DFT results

ilmenite-type CuVO3 (R-3) was studied in r2SCAN meta-GGA, where its formation energy E_f of the most favorable swap defect between two different elements equals 1.80 eV.
Within r2SCAN meta-GGA, Mg3TiNi2 (Fd-3m) is found to have an E_form of -0.25 eV atom⁻¹.
Within HSE06 hybrid DFT, As4S3Se2 (C2/c, monoclinic) is found to have a calculated energy gap of 1.39 eV.
Within r2SCAN meta-GGA, ClHoO3Ti (C2/m, monoclinic) is found to have an E_form of -3.43 eV atom⁻¹.
Within r²SCAN+rVV10, Br3InSn (R3c, rhombohedral) is found to have a calculated energy gap of 2.77 eV.
The (100) surface of AgSbTe (C2/m) was studied in r2SCAN meta-GGA, where its surface energy γ equals 0.13 J/m^2.
Pd5Te7 (C2/m, monoclinic) was studied in r²SCAN+rVV10, where its B_0 equals 68 GPa.
Within r²SCAN+rVV10, As2O11Te3 (P-1, triclinic) is found to have an E_form of -1.20 eV atom⁻¹.